Computed values

With hybrid DFT (HSE06), we obtain for Hf₂Mn₃Ga in R-3m, #166 (at 5 GPa) a DOS within ~0.2 eV of E_F of 0.491 states/eV per atom.